DFT results

- SrPd$_4$Au$_8$ (space group I4/mmm): DFT (r2SCAN) permittivity at 633 nm (ε1) -3.8, permittivity at 633 nm (ε2) 14
- Fe$_2$TiGa (space group Fm-3m): DFT (r2SCAN) permittivity at 633 nm (ε1) 0.78, permittivity at 633 nm (ε2) 25
- TiTaCAs (space group P-6m2): DFT (r2SCAN) permittivity at 633 nm (ε1) 1.3, permittivity at 633 nm (ε2) 22
- Ba$_4$Ag$_2$Zn (space group I4/mmm): DFT (r2SCAN) permittivity at 633 nm (ε1) -0.77, permittivity at 633 nm (ε2) 4.8
- TaV$_5$Mo$_6$ (space group Immm): DFT (r2SCAN) permittivity at 633 nm (ε1) -0.69, permittivity at 633 nm (ε2) 27
- HoNiSi$_2$ (space group Cmcm): DFT (r2SCAN) permittivity at 633 nm (ε1) 5.2, permittivity at 633 nm (ε2) 17
- CeFe3B2 (space group Cmmm): DFT (r2SCAN) permittivity at 633 nm (ε1) -0.87, permittivity at 633 nm (ε2) 24
- ZrNi4Cd (space group F-43m): DFT (r2SCAN) permittivity at 633 nm (ε1) -8.2, permittivity at 633 nm (ε2) 18
- Tl$_3$Pb$_2$BiSe$_6$ (space group C2/m): r2SCAN+rVV10 permittivity at 633 nm (ε1) 11, permittivity at 633 nm (ε2) 8.0
- Ti6IrSe2 (space group P-62m): DFT (r2SCAN) permittivity at 633 nm (ε1) -4.4, permittivity at 633 nm (ε2) 29
- VB3 (space group C2/m): DFT (r2SCAN) permittivity at 633 nm (ε1) 6.3, permittivity at 633 nm (ε2) 26
- Cu$_3$GaGe (space group Pmmn): DFT (r2SCAN) permittivity at 633 nm (ε1) -20, permittivity at 633 nm (ε2) 24
- CaSc$_5$Bi$_6$ (space group C2/m): r2SCAN+rVV10 permittivity at 633 nm (ε1) 7.7, permittivity at 633 nm (ε2) 15
- YRuSn$_3$ (space group I4mm): DFT (r2SCAN) permittivity at 633 nm (ε1) 1.5, permittivity at 633 nm (ε2) 24
- ordered VW$_{0.5}$Mo$_{1.5}$ (space group Cmmm): DFT (r2SCAN) permittivity at 633 nm (ε1) -2.2, permittivity at 633 nm (ε2) 26
- ScAuGe (space group P6$_3$mc): DFT (r2SCAN) permittivity at 633 nm (ε1) 16, permittivity at 633 nm (ε2) 24